Simulation summary

rhombohedral V<sub>2</sub>GaN [R-3m]
functional: r²SCAN
electrons per atom (filled shells, V 3d): 3.7
band centre from the Fermi level (filled shells, V 3d): -2.51 eV
electrons per atom (filled shells, Ga 4s): 1.2
band centre from the Fermi level (filled shells, Ga 4s): -6.63 eV
electrons per atom (filled shells, Ga 4p): 2.3
band centre from the Fermi level (filled shells, Ga 4p): -3.49 eV

monoclinic YAu<sub>3</sub>Zn<sub>9</sub> [C2/m]
functional: r²SCAN
reflectance (450 nm): 53 %
reflectance (550 nm): 61 %
reflectance (633 nm): 71 %
reflectance (650 nm): 73 %

LaRuAs2 [I4/mmm]
functional: r²SCAN
computed band gap: 0.00 eV

rhombohedral Mg<sub>3</sub>Ag<sub>4</sub>Ga [R-3m]
functional: r²SCAN
resistivity times mean free path along worst axis: 13.1 ×10⁻¹⁶ Ω m²

orthorhombic Sc<sub>2</sub>RuP [Amm2]
functional: r²SCAN
colour CIELAB (L*): 80
colour CIELAB (a*): -1
colour CIELAB (b*): 5
colour CIELAB (C*): 5

cubic Sm<sub>3</sub>InN [Pm-3m]
functional: r²SCAN
bulk modulus: 86 GPa

Y2Au3Al4Si [P-4m2]
functional: r²SCAN
computed band gap: 0.00 eV

orthorhombic Rh<sub>3</sub>PuO<sub>6</sub> [Cmmm]
functional: r²SCAN
formation energy: -1.60 eV per atom